monoclinic hafnium dioxide, Cu interstitial defect complexed with substitutional Sr on the Hf site (Cu_i–Sr_Hf), charge 0, spin 1/2, about C1 symmetry, nucleus: Cu with 4 O at 1.90 to 1.93 Å and 2 Hf at 2.55 Å, part of the defect and with the most spin | DD-PBE0 on HSE06 geometries | site spin magnetisation (Voronoi-cell integration): 0.618 electrons
monoclinic zirconium oxide (P21/c), substitutional Sr on the Zr site complexed with substitutional Ge on the Zr site (Sr_Zr–Ge_Zr), charge -1, spin 1/2, about C1 symmetry, nucleus: Sr with 7 O at 2.29 to 2.57 Å, part of the defect, 4.45 Å from the atom with the most spin | PBEsol on HSE06 geometries (remark: this charge is never the stable one) | site spin magnetisation (Voronoi-cell integration): 0.009 electrons
4H-silicon carbide, substitutional Sc on the Si site complexed with substitutional Sc on the Si site (Sc_Si–Sc_Si), 4H polytype, charge -1, spin 1/2, on the quasi-cubic site of Si and the quasi-cubic site of Si, about C1 symmetry, nucleus: Sc with 4 C at 2.09 to 2.14 Å, part of the defect, 2.09 Å from the atom with the most spin | r2SCAN on HSE06 geometries | site spin magnetisation (Voronoi-cell integration): 0.085 electrons
diamond cubic Si (Fd-3m), S on Si's site next to interstitial Ni, charge +1, spin 1/2, about C1 symmetry, nucleus: Si with 4 Si at 2.34 to 2.36 Å, 7.01 Å from the atom with the most spin | PBEsol on HSE06 geometries | site spin magnetisation (Voronoi-cell integration): 0.007 electrons
HfZrO4 (Pc), F on O's site next to La on Hf's site, polar orthorhombic phase, Hf and Zr in alternate (001) planes, charge -1, spin 1/2, on the O site with 1 Hf and 2 Zr at a mean 2.11 Å, about C1 symmetry, nucleus: Zr with 6 O at 2.10 to 2.40 Å and 1 F at 2.16 Å, with the most spin | HSE | site spin magnetisation (Voronoi-cell integration): 0.426 electrons | PAW-sphere s spin population of the atom: 0.038 electrons | d-projected spin magnetization within the atom's PAW sphere: 0.314 electrons | f-electron spin density integrated over the atomic PAW sphere: 0.001 electrons
hexagonal lanthanum(III) oxide (P-3m1), substitutional Sr on the La site complexed with substitutional N on the O site (Sr_La–N_O), charge +3, spin 1/2, on the O site with 4 La at a mean 2.39 Å, about C1 symmetry, nucleus: La with 7 O at 2.34 to 2.78 Å, 3.78 Å from the atom with the most spin, mean of 2 alike | HSE | site spin magnetisation (Voronoi-cell integration): 0.004 electrons | p-projected spin magnetization within the atom's PAW sphere: 0.001 electrons | d-projected spin magnetization within the atom's PAW sphere: 0.001 electrons | f-electron spin density integrated over the atomic PAW sphere: 0.001 electrons